Formula; Symmetry; System; Theory; Remark; Result; experiment
MgPbSSe; #10; antimony on the selenium site, 1 in 8; AM05; -; "theoretical largest gap near EF 0.707 eV; theoretical occupied-unoccupied gap 0.000 eV"; -
Rb2MnHgCl6; #139; -; hybrid DFT (HSE06); not the ground state; "theoretical largest gap near EF 1.547 eV; theoretical occupied-unoccupied gap 1.547 eV; largest local spin magnetic moment μ_spin 4.599 Bohr magnetons"; -
K2Se5; #12; neutral vacant selenium site (5-fold site), 28-atom cell; DSH; -; "theoretical largest gap near EF 1.893 eV; theoretical occupied-unoccupied gap 1.893 eV"; -
ScIn2AlN4; Amm2; -; optB88-vdW; -; "theoretical largest gap near EF 1.444 eV; theoretical occupied-unoccupied gap 1.444 eV"; -
rock-salt PbSe; Fm-3m; Ni substituting for Pb, 1 in 16; DFT (r2SCAN); -; "theoretical largest gap near EF 0.397 eV; theoretical occupied-unoccupied gap 0.397 eV"; undoped PbSe (Fm-3m): band gap = 0.28 eV (direct)
Bi2Se3O10; C2/c; Sb substituting for Se (3-fold site), 1 in 6; DD-RSH-CAM; doubtful; theoretical largest gap near EF 2.610 eV; -
B2NP; #115; -; hybrid DFT (HSE06); -; "theoretical largest gap near EF 2.075 eV; theoretical occupied-unoccupied gap 2.075 eV"; -
CaAg2SnS4; #121; nitrogen on the sulfur site, 1 in 16; HISS; doubtful: it relaxed to a cell whose proportions differ from the given one's by over 8%; "theoretical largest gap near EF 1.959 eV; theoretical occupied-unoccupied gap 1.959 eV; M_tot per cell 1 Bohr magnetons; largest local spin magnetic moment μ_spin 0.691 Bohr magnetons"; -